Calculated properties

crystal	method	remark	energy per atom to add monolayer 2 from the unstrained bulk metal [eV]
pseudomorphic Ta on clean cubic TaN(100)	RPBE	the same calculation in r2SCAN+rVV10 missed its lab check on wetting; depends on the slab's thickness, as the crystal is unstable; a layer relaxed to another structure in this method; includes a change of the substrate itself; a soft, vacancy-free slab, unlike the real crystal	-0.12